DFT results

HSE06+BSE predicts that OSSn (P2_13, No. 198) has a median optical excitation energy of 4.142 eV.
DFT (PBEsol) predicts that In4GaAs4Sb (Imm2) (remark: without LO-TO splitting) has a highest-frequency Γ mode without LO–TO splitting of 233 cm^-1.
HSEsol gives an yttrium atom occupying a barium lattice site in intermetallic BaMg2AuAg (I4mm, No. 107) (1/5 substitution) a near-Fermi-level density of states (DOS, window half-width ≈ 0.4 eV) of 0.466 states/eV per atom.
r2SCAN meta-GGA gives neutral interstitial silver in intermetallic Ag9In4 (P-43m, No. 215) (52-site supercell) (remark: doubtful) a near-Fermi-level density of states (DOS, window half-width ≈ 0.4 eV) of 0.246 states/eV per atom.
r2SCAN meta-GGA gives NbVInC (P-3m1) an a of 3.123 Å and a c-axis length of 13.88 Å.
HSE06 hybrid DFT predicts that S substituting for As in CuZnAs (Cmc21) (1 in 8) has a near-Fermi-level density of states (DOS, window half-width ≈ 0.4 eV) of 0.129 states/eV per atom.
r²SCAN+SOC gives ordered Ta0.8Nb0.2 (001) (I4/m, No. 87) (9.8 Å slab) a near-Fermi-level density of states (DOS, window half-width ≈ 0.2 eV) of 0.807 states/eV per atom.
r²SCAN+rVV10 predicts that a (001)-oriented surface of barium indium oxide (Ba4InO) (I4_1/a, No. 88) (9.0 Å slab) has a theoretical band gap Eg of 0.0 eV.